Computed values

[PET-MAD-S 1.6 (machine-learned potential)] Y4AlN5 (R-3m): lowest optical phonon at the zone centre (negative if imaginary) = 79.93 cm⁻¹
[PET-OMat-S (machine-learned potential)] Mg4CdZnO6 (P-3m1): lowest optical phonon at the zone centre (negative if imaginary) = 71.87 cm⁻¹
[PBEsol] BC2N (P222_1), +2% [001] uniaxial strain: lowest optical phonon at the zone centre (negative if imaginary) = 682.3 cm⁻¹, mean electronic relative permittivity = 5.700
[r2SCAN] Ni3Ga (Pm-3m): lowest optical phonon at the zone centre (negative if imaginary) = 179.8 cm⁻¹
[MACE-MPA-0 (machine-learned potential)] ordered Sn0.5Si0.5O2 (C2): lowest optical phonon at the zone centre (negative if imaginary) = -28.85 cm⁻¹
[PBE] Ba2SrTi3O9 (P4mm): lowest optical phonon at the zone centre (negative if imaginary) = -104.1 cm⁻¹
[MACE-MPA-0 (machine-learned potential)] In4GaAl2As7 (R3m): lowest optical phonon at the zone centre (negative if imaginary) = 25.12 cm⁻¹
[GFN1-xTB (tight binding)] GeSi3 (P3m1), -1.6% uniaxial strain along [0001]: lowest optical phonon at the zone centre (negative if imaginary) = 72.80 cm⁻¹
[PET-OMat-S (machine-learned potential)] Zr2Nb2CrC5 (R-3m): lowest optical phonon at the zone centre (negative if imaginary) = 102.0 cm⁻¹
[PBEsol] CsLuC2O6 (C2/c), at a pressure of 10 GPa: lowest optical phonon at the zone centre (negative if imaginary) = 55.67 cm⁻¹, mean electronic relative permittivity = 3.269, long-wavelength refractive index (mean over directions) = 1.808
[r2SCAN] cubic KSF (Fm-3m), (001) plane strained biaxially by +1%: lowest optical phonon at the zone centre (negative if imaginary) = 61.05 cm⁻¹, mean electronic relative permittivity = 1.854, long-wavelength refractive index (mean over directions) = 1.362, birefringence (extraordinary less ordinary index) = -0.001; vs lab value: unstrained K2SiF6 (Fm-3m): refractive index = 1.339 (single crystal, at 589 nm, 298 K)
[PET-OMat-S (machine-learned potential)] P2MoO8 (Pnnm): lowest optical phonon at the zone centre (negative if imaginary) = 62.45 cm⁻¹
[MACE-MPA-0 (machine-learned potential)] AlTaC2 (P4/mmm): lowest optical phonon at the zone centre (negative if imaginary) = 54.75 cm⁻¹
[PET-OMat-S (machine-learned potential)] ordered SnSe0.8Te0.2 (C2/m): lowest optical phonon at the zone centre (negative if imaginary) = -36.33 cm⁻¹
[PBEsol+D3(BJ)] KMgAs (P4/nmm), on the lattice of KMgSb: lowest optical phonon at the zone centre (negative if imaginary) = 88.57 cm⁻¹
[PBE] FeCoF4 (Cmmm): lowest optical phonon at the zone centre (negative if imaginary) = 73.40 cm⁻¹
[vdW-DF-C09] NiTi2 (Fm-3m): lowest optical phonon at the zone centre (negative if imaginary) = 233.0 cm⁻¹
[CHGNet 0.3.0 (machine-learned potential)] hcp Cd (P63/mmc), -1.5% biaxial strain in the (10-10) plane: lowest optical phonon at the zone centre (negative if imaginary) = 12.55 cm⁻¹
[PET-OMat-S (machine-learned potential)] TiVCo2Si2 (Pmc2_1): lowest optical phonon at the zone centre (negative if imaginary) = 134.9 cm⁻¹
[Stillinger-Weber (force field)] HgZn7SeTe7 (Pm): lowest optical phonon at the zone centre (negative if imaginary) = 36.92 cm⁻¹
[LDA] bismuth sesquioxide (Bi2O3) (Fd-3m): lowest optical phonon at the zone centre (negative if imaginary) = 45.39 cm⁻¹
[PBEsol] ordered Si0.5Ge0.5 (I-4m2): lowest optical phonon at the zone centre (negative if imaginary) = 104.5 cm⁻¹
[AIREBO (force field)] diamond (carbon), (001) plane strained biaxially by -1%: lowest optical phonon at the zone centre (negative if imaginary) = 1624 cm⁻¹
[PBEsol] HfZrO4 (P4/mmm): lowest optical phonon at the zone centre (negative if imaginary) = -208.2 cm⁻¹, mean electronic relative permittivity = 5.583, long-wavelength refractive index (mean over directions) = 2.363, birefringence (extraordinary less ordinary index) = 0.002
[PET-OMat-S (machine-learned potential)] VFe5Co4 (P4/mmm): lowest optical phonon at the zone centre (negative if imaginary) = 81.98 cm⁻¹
[PET-OMat-S (machine-learned potential)] Li3Nb2Ir3B (R3m): lowest optical phonon at the zone centre (negative if imaginary) = 36.10 cm⁻¹
[PET-OMAD-S (machine-learned potential)] ZrTi3Si2Ge2 (Pm): lowest optical phonon at the zone centre (negative if imaginary) = 130.2 cm⁻¹
[PET-OMAD-S (machine-learned potential)] GaInAsSb (R3m): lowest optical phonon at the zone centre (negative if imaginary) = 39.85 cm⁻¹
[PET-OMAD-S (machine-learned potential)] Al2NP (P3m1), +2% biaxial strain in the (11-20) plane: lowest optical phonon at the zone centre (negative if imaginary) = 145.5 cm⁻¹
[PET-OMAD-S (machine-learned potential)] Zr2Rh4AlAs (R-3m): lowest optical phonon at the zone centre (negative if imaginary) = -25.84 cm⁻¹
[PET-MAD-S 1.6 (machine-learned potential)] Ga4InAs2Sb3 (R3m): lowest optical phonon at the zone centre (negative if imaginary) = 32.28 cm⁻¹
[vdW-DF2] Cd2SeTe (R3m), +1.5% biaxial strain in the (0001) plane: lowest optical phonon at the zone centre (negative if imaginary) = 27.33 cm⁻¹